First-principles data

Formula	Space group	Theory	Bulk modulus K [GPa]
RbNaAg2Se2	P-3m1	PET-OMAD-S (machine-learned potential)	33
Ga2AlPSb2	P3m1	PET-OMat-S (machine-learned potential)	52
InGa5As6	P31m	PET-OMAD-S (machine-learned potential)	62
ScGaAl2N4	R3m	SOGGA	181
TaVN	P-3m1	PBEsol	263
Nb3Mo4	R-3m	PBEsol	238
TaNb3	Cmcm	PBEsol	190
CaZnGa4O8	F-43m	PBEsol	168
ScGa2AlN4	P-4m2	PBEsol	178
SrIr2As2	I4/mmm	HSE06	100
SnSiO4	C222_1	PET-OMAD-S (machine-learned potential)	9
Cd3Zn2SeS3Te	Cm	Stillinger-Weber (force field)	67
CsTlK2I4	P2/m	PBEsol	13
MgYAu4	F-43m	HSE06	110
Sr2AsCl	R-3m	BEEF-vdW	27
CdHgZn3S5	R3m	PET-OMat-S+D3(BJ) (machine-learned potential)	67
inverse perovskite La3InO	-	HSE06	71
Ag2CdPbS4	I-42m	PET-MAD-S 1.6+D3(BJ) (machine-learned potential)	55
NbPtCuAl	F-43m	PBEsol	195
ZrTiNi2Ge4	P4mm	HSE06	131
SnSi5	P3m1	GFN1-xTB (tight binding)	76
Bi2OSe2	C2/m	SevenNet-0+D3(BJ) (machine-learned potential)	39
KLaSSe	R3m	PBEsol	37
BeHg3Te4	P-4m2	N12	41